Calculated properties

HSE06 hybrid DFT gives a neutral native Ca interstitial in monoclinic Ba1 Ca1 N4 (No. 5) (24-atom cell) a density of states within about 0.4 eV of the Fermi level of 0.306 states/eV per atom.

r²SCAN+SOC gives a Ta-on-Zr substitution (site 3 of 3) in tetragonal Ru4 Sc1 Zr5 (No. 123) (1 in 20) a density of states within about 0.4 eV of the Fermi level of 0.725 states/eV per atom.

r2SCAN meta-GGA gives a neutral vacant Co site (next to 10 Co and 2 Ta) in tetragonal Co8 Ta1 (No. 139) (27-atom cell) a density of states within about 0.4 eV of the Fermi level of 0.816 states/eV per atom, a spin polarisation near the Fermi level of -57.65 %, a net spin moment of the cell of 34.27 μB and a largest spin moment on one atom of 1.761 μB.

DFT (PBEsol) gives an O-on-P substitution in triclinic Ni3 P1 (No. 1) (1 in 8) a density of states within about 0.4 eV of the Fermi level of 0.744 states/eV per atom.

r2SCAN meta-GGA gives Ta2WMoCo8 (P3m1) a density of states within about 0.4 eV of the Fermi level of 1.125 states/eV per atom, a spin polarisation near the Fermi level of -26.19 % and a largest spin moment on one atom of 1.824 μB.

DFT-LDA gives a neutral Ga-on-Y antisite defect (6-fold site) in hexagonal Ga1 N3 Y4 (No. 194) (48-atom cell) a density of states within about 0.4 eV of the Fermi level of 0.322 states/eV per atom.

HSE12s gives P substituting for S in CoTeS2 (R-3m) (7.14% P) (remark: doubtful: the cells may differ in a second way, such as a distortion that only some of them made, so their differences needn't come from the stated change) a density of states within about 0.4 eV of the Fermi level of 0.179 states/eV per atom.

r2SCAN meta-GGA predicts that triclinic Al2 C8 Hf1 Ta4 Zr1 (No. 1) has a density of states within about 0.4 eV of the Fermi level of 0.171 states/eV per atom and an energy of mixing from HfTa2AlC4 and ZrTa2AlC4 in the P1 structure of 0.188 meV/atom.